compound & space group & case & method & remark & result \\
\hline
rhombohedral LaAlB2O6 & R-3 & - & SevenNet-0 (machine-learned potential) & - & wavenumber of the lowest-lying optical phonon at the Brillouin zone centre (negative if imaginary) 115.0 cm⁻¹ \\
tetragonal HfTiNbN3 & I4mm & - & DFT (r2SCAN) & - & unit-cell parameter a 3.109 angstrom; unit-cell edge length c 13.37 angstrom; theoretical density 9.287 g cm⁻³; average distance from each atom to its closest neighbor 2.141 angstrom; minimum first-shell distance around Ti 2.129 angstrom; longest Ti–neighbour distance in the first coordination sphere 2.354 angstrom \\
In4Al2PSb5 & P3m1 & - & DFT (r2SCAN) & - & theoretical density 5.050 g cm⁻³; average distance from each atom to its closest neighbor 2.703 angstrom; unit-cell parameter a 4.450 angstrom; unit-cell edge length c 22.11 angstrom; average of the 4 shortest interatomic distances from the In site 2.778 angstrom \\
tetragonal WFe2Ni & I4/mmm & - & DFT (r2SCAN) & - & average volume per atom 12.1 A^3/atom \\
SrCaPb2TeSe3 & Pm & - & GW (G0W0@r2SCAN) & - & calculated band gap 2.23 eV \\
trigonal HfPtS3Te & P3m1 & - & r2SCAN+rVV10 & - & theoretical density 7.340 g cm⁻³; average distance from each atom to its closest neighbor 2.519 angstrom; unit-cell parameter a 3.641 angstrom; unit-cell edge length c 11.77 angstrom; average of the 3 shortest interatomic distances from the Hf site 2.508 angstrom \\
orthorhombic Ta2Al3Co3 & C222 & - & DFT (LDA) & - & calculated band gap 0.00 eV \\
rhombohedral LiTaN2 & R-3m & - & SevenNet-0 (machine-learned potential) & without LO-TO splitting & ω_max(Γ) 594 cm⁻¹ \\
MgCu2S2 & R-3m & - & hybrid DFT (HSE06) & - & ΔH_f -0.74 eV/atom \\
cubic Au4In7Sb & P-43m & - & hybrid DFT (HSE06) & without LO-TO splitting & ω_max(Γ) 144 cm⁻¹ \\
ScPS2 & C2/c & - & DFT (r2SCAN) & - & average of the 2 shortest interatomic distances from the P site 2.180 angstrom \\
monoclinic ordered In0.25Ga0.75As0.25Sb0.75 & Pm & - & DFT (PBEsol) & - & ΔH_f -0.11 eV/atom \\
Ba2CaNbO6 & C2/m & - & MS-PBEl & - & calculated band gap 0.00 eV \\
monoclinic HfSnSi2CGe3 & Cm & - & MACE-MPA-0 (machine-learned potential) & - & average volume per atom 20.1 A^3/atom \\
In3Ga2Al2Sb7 & I-4m2 & - & DFT (PBEsol) & - & ΔH_f -0.08 eV/atom \\
orthorhombic PdPtSe2 & Pmmm & - & DFT (r2SCAN) & - & DOS near E_F (about ±0.2 eV) 0.136 states/eV per atom \\
rhombohedral ordered CdS0.4Se0.2Te0.4 & R3m & - & DFT (PBEsol) & - & bulk modulus K 49 GPa \\
tetragonal LaYGa2 & P4/mmm & - & PET-OMat-S (machine-learned potential) & - & wavenumber of the lowest-lying optical phonon at the Brillouin zone centre (negative if imaginary) 77.29 cm⁻¹ \\
orthorhombic SrSiAsP & I2_12_12_1 & - & DFT (PBEsol) & - & ΔH_f -0.66 eV/atom \\
Zn3Se2O & Cmc21 & - & hybrid DFT (HSE06) & - & hole effective mass (harmonic mean over directions) 0.806 mₑ \\
tetragonal WO3 & P4/ncc & uniaxial [110] strain of +3% & DFT (PBEsol) & - & wavenumber of the lowest-lying optical phonon at the Brillouin zone centre (negative if imaginary) -270.6 cm⁻¹ \\
trigonal Mo2RhAl9 & P312 & - & hybrid DFT (HSE06) & - & calculated band gap 0.00 eV \\
hexagonal BaCuP & P6_3/mmc & - & WC & - & DOS near E_F (about ±0.2 eV) 0.147 states/eV per atom \\
Ta3ZrW2 & P4/mmm & +3% uniaxial strain along [001] & r2SCAN+SOC & - & average volume per atom 18.2 A^3/atom \\
antiperovskite La3InO & Pm-3m & - & DFT (LDA) & - & DOS near E_F (about ±0.2 eV) 0.613 states/eV per atom; Hill-averaged shear modulus G_H 41.44 GPa; polycrystalline Young's modulus (Hill) 105.8 GPa; C11 146.2 GPa; C12 45.40 GPa; C44 36.35 GPa \\
tetragonal BeCd4Se5 & I-4 & lattice fixed to that of BeHg4Se5 & hybrid DFT (HSE06) & - & calculated lowest direct band-gap energy E_dir 1.879 eV \\
BaSiN2 & I-42d & - & DFT (r2SCAN) & - & electron effective mass 0.77 mₑ \\
tetragonal FeCo2Ga4 & I4/mmm & - & hybrid DFT (HSE06) & doubtful & ΔH_f 0.02 eV/atom \\
BeCd2STe2 & I-4m2 & - & DFT (PBEsol) & - & theoretical density 5.392 g cm⁻³; average distance from each atom to its closest neighbor 2.506 angstrom; unit-cell parameter a 4.189 angstrom; unit-cell edge length c 18.29 angstrom; average of the 4 shortest interatomic distances from the Be site 2.471 angstrom \\
Pt2PdAl & P4/mbm & - & SevenNet-0 (machine-learned potential) & doubtful: it relaxed to a cell whose proportions differ from the given one's by over 8% & average volume per atom 15.1 A^3/atom \\
Na2SrSbF & P4/mmm & - & DFT (r2SCAN) & - & electron effective mass 0.23 mₑ \\
monoclinic LuAlO3 & P2_1/m & - & DD-RSH-CAM+SOC & - & calculated lowest direct band-gap energy E_dir 7.465 eV \\